Computed values

- Li3Nd2HoS6 [C2/m]: r²SCAN (remark: 4f levels left out) calculated smallest direct gap 2.64 eV
- MnLu4S7 [No. 8]: r²SCAN calculated smallest direct gap 1.28 eV
- Au2HgS2 [No. 12]: HSE06 calculated smallest direct gap 2.40 eV, calculated band gap in the presence of spin-orbit coupling 1.96 eV, calculated direct band gap with SOC 2.26 eV
- BaSiTeO6 [No. 149]: HSE06 calculated smallest direct gap 5.50 eV, calculated band gap in the presence of spin-orbit coupling 5.29 eV, calculated direct band gap with SOC 5.49 eV